First-principles data

Calculations on LiMnF$_3$ in R3c with r2SCAN+U yield a spontaneous weak-ferromagnetic magnetisation μ_0M of 3.5 mT.